PET-OMat-S (machine-learned potential) run on SnGeO4 in Pmn21, +2% biaxial strain in the (010) plane finished: strain energy E_s = 8.108 meV atom⁻¹, average in-plane stress (σ_xx + σ_yy)/2 (tensile > 0) = 5.579 GPa
MACE-MPA-0 (machine-learned potential) run on Co5Ru3 in Pmm2, (010) biaxial strain, ε = +1.5% finished: strain energy E_s = 7.334 meV atom⁻¹, average in-plane stress (σ_xx + σ_yy)/2 (tensile > 0) = 6.253 GPa
rigid-ion Morse (force field) run on Zn2MgO3 in P63mc, (10-10) biaxial strain, ε = +2% finished: strain energy E_s = 4.202 meV atom⁻¹, average in-plane stress (σ_xx + σ_yy)/2 (tensile > 0) = 2.916 GPa
DFT-LDA run on VTiGe4 in F222, (001) biaxial strain, ε = -1.6% (remark: doubtful) finished: strain energy E_s = 5.645 meV atom⁻¹
PET-MAD-S 1.6 (machine-learned potential) run on W2Mo2BP in P21, +0.5% uniaxial strain along [100] finished: strain energy E_s = 0.425 meV atom⁻¹, axial stress under uniaxial loading (tensile positive) = 1.865 GPa
GGA-PBEsol run on SnSi4Ge5 in I-4m2, +2% uniaxial strain along [001], other dimensions held finished: strain energy E_s = 3.262 meV atom⁻¹, axial stress under uniaxial loading (tensile positive) = 2.432 GPa
GGA-PBEsol run on Ga2PAs in Cm, under biaxial strain of +3.6% in the (010) plane, other dimensions fixed finished: strain energy E_s = 27.98 meV atom⁻¹, average in-plane stress (σ_xx + σ_yy)/2 (tensile > 0) = 5.496 GPa
PET-OMAD-S+D3(BJ) (machine-learned potential) run on Mo3WS8 in P-6m2, uniaxial strain ∥ [11-20]: +1.5%, transverse dimensions constant finished: strain energy E_s = 2.768 meV atom⁻¹, axial stress under uniaxial loading (tensile positive) = 3.563 GPa
rev-vdW-DF2 run on Mo3WTe8 in Pmm2, uniaxial strain ∥ [001]: +2%, transverse dimensions constant (remark: doubtful) finished: strain energy E_s = 3.712 meV atom⁻¹
PET-OMAD-S+D3(BJ) (machine-learned potential) run on ZnMg7O8 in Cmmm, ε_[100] = -0.75%, uniaxial finished: strain energy E_s = 0.519 meV atom⁻¹, axial stress under uniaxial loading (tensile positive) = -2.440 GPa
EAM (force field) run on Ni2Pt5CoFe2 in P4mm, (100) biaxial strain, ε = +0.5% finished: strain energy E_s = 0.553 meV atom⁻¹, average in-plane stress (σ_xx + σ_yy)/2 (tensile > 0) = 1.383 GPa
MACE-MPA-0 (machine-learned potential) run on VTiHf2N4 in Cmmm, (001) biaxial strain, ε = -1% finished: strain energy E_s = 3.116 meV atom⁻¹, average in-plane stress (σ_xx + σ_yy)/2 (tensile > 0) = -4.773 GPa